[r²SCAN+rVV10] Pca2₁ Hf0.5Zr0.5O2 with 18.8% Ho on cation sites, compensated by vacancies on 4.69% of O sites, zero stress, single Hf13Zr13Ho6O61 SQS, single domain, axis 1 ∥ long axis, axis 3 ∥ P (fluorite reference) (remark: not checked against measurements; the polar phase is strongly distorted; a more distorted form of the stress-free polar phase is lower): e31 piezoelectric coefficient = 0.78 C m⁻², e32 piezoelectric coefficient = -0.31 C m⁻², e15 piezoelectric coefficient = 0.23 C m⁻², e24 piezoelectric coefficient = 0.43 C m⁻²